Simulation summary

Task: estimate the HSE06-D3(BJ)//r2SCAN+rVV10 result for the etch step (*N)SiF3 + HCl(g) + NH3(g) → *NH + NH3(g) + SiClF3(g) (HCl breaking the last Si-N back bond, with NH3 as the proton's relay; once the site has reacted with 2 HF) on β-Si3N4(0001) with 6.0 NH2 and 6.0 NH per nm² (1.50 nm² cell) (remark: not checked against measurements; a proton is already shared or passed in the adsorbed state).
Answer: simultaneous adsorption energy of both reactant molecules (below zero when bound) -1.79 eV

Q: What does HSE06-D3(BJ)//r2SCAN+rVV10 give for the etch step (*O)SiF(CH3)2 + HF(g) + NH3(g) → *OH + NH3(g) + SiF2(CH3)2(g) (HF breaking the last Si-O back bond, with NH3 as the proton's relay) on α-cristobalite SiO2(101) with 4.9 single silanols per nm² (1.63 nm² cell) (remark: not checked against measurements; a proton is already shared or passed in the adsorbed state)?
A: The simultaneous adsorption energy of both reactant molecules (below zero when bound) is -1.74 eV.

Task: estimate the HSE06-D3(BJ)//r2SCAN+rVV10 result for the etch step (*GeH)(*Si)2Si(OH) + HF(g) + HF(g) → (*GeH)(*Si)2SiF + HF(g) + H2O(g) (HF replacing OH, with a second HF as the proton's relay) on slab of Si₀.₅Ge₀.₅(100) with OH and H bonded to the Si and Ge atoms of each dimer, respectively, on alternating sides of the row (Si site with initial bond lengths Si–O 1.66 Å, Si–Si 2.35 and 2.36 Å, Si–Ge 2.47 Å, cleavage of the 1.66 Å bond, 1.22 nm² surface cell) (remark: not checked against measurements; one random arrangement of the alloy).
Answer: simultaneous adsorption energy of both reactant molecules (below zero when bound) -1.32 eV, energy of the separated products relative to the separated reactants -0.36 eV, ΔE_rxn from isolated reactants to adsorbed products (before desorption) -1.11 eV and ΔE_des for removal of both gas-phase products 0.75 eV

Q: What does RPBE//r2SCAN+rVV10 give for the etch step *AlF + *O + HF(g) + HF(g) → *AlF-F + *O-H + HF(g), where F is shared with Al (HF splitting its H-F bond over AlF and O, with a second HF as the proton's relay) on fluorinated α-Al₂O₃(11̄02) with 8.2 terminal and 8.2 bridging F per nm² (at a site with one Al that starts bonded to O at 1.83, O at 1.85, O at 1.88, O at 1.94, O at 2.00 and F at 1.93 Å, 1.22 nm² cell) (remark: not checked against measurements; the surface is metastable, as it has a lower form)?
A: The simultaneous adsorption energy of both reactant molecules (below zero when bound) is -1.26 eV.